Simulation summary

[ωB97X-D3(BJ)] gas-phase protolysis Ta((CH3)3CN)(N(CH3)2)3 + CH3OH → Ta((CH3)3CN)(N(CH3)2)2(CH3O) + HN(CH3)2: Δ_rS(298 K, 1 bar) = 21.1 J/(mol K), ΣZPE(products) − ΣZPE(reactants) = 2.5 kJ/mol
[harmonic transition-state theory on optB88-vdW//rev-vdW-DF2] surface reaction H2O(ads) → OH(ads) + H(ads) on Ir(111) precovered with 1.9 ethylcyclopentadienyl groups per nm², supercell area of 1.61 nm² (remark: the same calculation in rev-vdW-DF2 missed its lab check on clean surfaces' barriers): log10 of the forward rate constant in s⁻¹ at 200 °C = 4.6, log10 of the forward rate constant in s⁻¹ at 300 °C = 5.7, log10 of the forward rate constant in s⁻¹ at 400 °C = 6.5, log10(k_rev/s⁻¹) at 300 °C, per site at unit coverages = 8.5, log10 of the reactive sticking probability at 300 °C, assuming no blocking by the layer = -4.2